Q: What does hybrid DFT (HSE06) give for interstitial Mg in β-Ga2O3 (space group C2/m) (in the lowest form on its migration path) (remark: a rival form or path lies close; not checked against measurements)?
A: The min eig(Pij), elastic dipole tensor, q = +2, EF − E_VBM = 0 (positive for expansion) is 13.2 eV, the P2 (principal elastic dipole components ordered P1 ≤ P2 ≤ P3, positive = expansive), q = +2, EF = E_VBM is 19.2 eV and the largest elastic dipole eigenvalue at charge +2, Fermi energy at the valence-band maximum (positive if the lattice expands) is 21.0 eV.

Q: What does HSE06 on r²SCAN geometries give for an O atom (bonded to 3 In and 1 Ga; 3.08 Å from the defect) at an O vacancy holding one H (charge -1; as H on metal; the missing O was bonded to 2 In, 1 Ga and 1 Zn; nearest metals Ga at 1.9 Å, Zn at 1.9 Å, In at 2.1 Å, In at 2.3 Å and In at 3.7 Å) in amorphous 3:1:2 indium-gallium-zinc oxide (remark: such values missed their lab check; a learned potential made the glass; metals trap two of the electrons, and in HSE06 such forms are almost never as stable as charge +1; the sign means little, as η is near 1)?
A: The ¹⁷O quadrupolar coupling constant C_Q is 3.29 MHz.

Q: What does optB88-vdW//rev-vdW-DF2 give for the reaction CH2CNHC* → CH2CNC* + H* on Ru(0001) (remark: the same calculation in rev-vdW-DF2 missed its lab check)?
A: The intrinsic activation energy of the surface step, from the adsorbed reactant is 1.27 eV.

Q: What does HSE06 ΔSCF on r²SCAN+rVV10 geometries give for an N atom (in C11H24HfN3; bonded to 2 C and Hf; one of 2 alike) of reacted HfCp(NMe2)3 (turned into C11H24HfN3 (with H from the slab, on O)) on amorphous SiO2 surface at a coverage of 4.1 OH per nm² (coverage 0.69 per nm²) (remark: not checked against measurements; one small patch, and a learned potential made the glass; the surface is metastable, as it has a lower form; other products may be lower)?
A: The shift in N 1s core-electron binding energy (CEBE) from N coordinated to 2 C and one Hf in an isolated HfCp(NMe2)3 molecule is -0.18 eV.